Computed values

formula, space group, system, method, remark, total magnetic moment per atom [μ_B/atom], expt.
CrSb3Se4S4, C2/m, -, vdW-DF-C09, -, 0.15, -
La3Co2Ni4 (010), C2/m, d_slab = 4.0 Å, r2SCAN+rVV10, -, 0.36, -
RuZn3, -, "(100) film, about 7 Å thick, with Cd for the outermost Zn", r2SCAN, -, 0.17, -
MnFe3Co2 (010), Cmmm, d_slab = 6.0 Å, LDA, -, 1.95, -
TiMnRhGe (110), F-43m, d_slab = 10.5 Å, PBEsol, -, 0.24, -
ZrFe4Si2 (001), P42/mnm, d_slab = 3.7 Å, HSE06, -, 1.71, -
MnFe2Co, P-6m2, "(11-20) surface, 6.1 Å film", PBEsol, doubtful, 1.29, -
MnPd2Sn, Fm-3m, "(110) surface, 8.9 Å film", r2SCAN+rVV10, -, 1.14, -
Mn4NiAuN2, P-6m2, -, HSEsol, -, 1.62, -
Mn2SnS6, C2/m, "free-standing 2D crystal, 2-layer stack", v2-sregTM, -, 0.67, -
Co2FeNi6, P-1, -, r2SCAN, -, 1.21, -
SmCo2B2, I4/mmm, -, r2SCAN, -, 1.14, -
FeCo5Ni12 (100), Cmmm, d_slab = 10.4 Å, PBEsol, -, 1.08, -
FeCoNi4 (110), Pmm2, d_slab = 8.0 Å, r2SCAN, -, 1.29, -
TiCo3, -, "(0001) slab, approximately 8 Å thick, with Pt on the outermost Ti sites", BEEF-vdW, doubtful, 0.96, -
Fe3Co2, I4/mmm, "(001) surface, 7.0 Å film", r2SCAN, -, 2.64, -
TmAgSe2 (001), P212121, d_slab = 6.8 Å, PBEsol, -, 0.48, -
MgNbCo2 (110), Fm-3m, d_slab = 10.6 Å, LDA, -, 0.00, -
MnBiS2, C2/m, -, HSE06, -, 1.02, -
CoPd2, Immm, "(001) surface, 16.2 Å film", BLYP, -, 0.88, -
MnFeAs (110), F-43m, d_slab = 7.7 Å, r2SCAN, doubtful, 1.42, -
Ti3Sn, -, "(110) slab, approximately 10 Å thick, with Pb on the outermost Sn sites", PBEsol, -, 0.15, -
Co3PtNi2, -, "(100) film, about 11 Å thick (on the ordered crystal's own axes), with Fe for the outermost Ni", HSE06, -, 1.64, -
FeCoZn, -, "(110) slab, approximately 10 Å thick, with Ir on the outermost Co sites", r2SCAN, -, 1.34, -
BaFeO6I, P312, "(11-20) surface, 7.9 Å film", TASK, not the ground state, 0.41, -
Fe2Pd3Ni, -, "(100) slab, ~12 Å slab cut parallel to the {112} planes of the tetragonal parent structure", HSE06, -, 1.45, -
C14 Laves phase GdOs2, -, -, PBEsol+SOC, -, 2.27, "saturation moment per atom = 2.23 μB (MgZn2 type, 0 K)"
Li6Ce2BiAs3, Cm, -, r2SCAN, -, 0.16, -
NbCo2, P63/mmc, -, mTASK, -, 1.36, -
Ti2Cr2CN3, R-3m, -, r2SCAN, -, 0.56, -
Ti3Mo, Fm-3m, -, r2SCAN+SOC, doubtful, 0.64, -
Cu4PdO8, F-43m, -, r2SCAN, -, 0.31, -